- (001) Re2La2Si2C surface (C2/m): r2SCAN work function 2.6 eV
- (311) Heusler GaZrNi2 surface (Fm-3m), ISPIN = 1: r2SCAN+rVV10 work function 4.3 eV
- titanium beryllium nitride Ti4BeN2 (Cmcm), (023) face: r2SCAN work function 3.6 eV
- thallium tin telluride TlSnTe2 (P-3m1), (10-12) face: r2SCAN+rVV10 work function 4.6 eV
- scandium molybdenum nitride ScMoN2 (C2/m), (101) face: r2SCAN work function 2.7 eV
- (0001) intermetallic Lu5Ga3 surface (P6_3/mcm): r2SCAN work function 3.1 eV
- (211) A15 CoV3 surface, ISPIN = 1: r2SCAN work function 4.2 eV
- (100) intermetallic Mn3RuAl4 surface (Pmma): r2SCAN work function 4.7 eV
- zirconium niobium nitride ZrNb2N (P4/nmm), (001) face: r2SCAN work function 3.0 eV
- iron aluminum carbide Fe3AlC (R-3m), (01-12) face: r2SCAN work function 4.4 eV
- SrRhSi2 (P21/m), (10-1) surface: r2SCAN work function 2.5 eV
- (021) intermetallic Sc5Rh2Al4 surface (Pbam): r2SCAN work function 3.5 eV